Interstitial Ni in β-Ga2O3 (space group C2/m) (charge +2, 2 unpaired electrons, no free-carrier scattering, 1e20 defects/cm³, axes b < c < a) was studied in HSE06 (partly with r²SCAN force constants) + T-matrix and Boltzmann transport (remark: the same calculation in r2SCAN missed its lab check on dopants that give free carriers; the defect's scattering is probably a little low; leaves out scattering by the defect's spin or reorientation), where its κph (∥ a, 300 K) equals 9.54 W/m-K, its lattice thermal conductivity along the b axis at 300 K equals 14.7 W/m-K and its lattice thermal conductivity κL along c* at 300 K equals 13.0 W/m-K.